{"formula": "L12 Pd3Au", "xc": "r2SCAN meta-GGA", "spin polarisation of the current, negative for the minority spin [%]": 4, "lowest plasma frequency of any direction [eV]": 6.16, "highest plasma frequency of any direction [eV]": 6.16, "resistivity times mean free path [10⁻¹⁶ Ω m²]": 8.0, "resistivity times mean free path, along the best axis [10⁻¹⁶ Ω m²]": 8.0, "resistivity times mean free path, along the worst axis [10⁻¹⁶ Ω m²]": 8.0}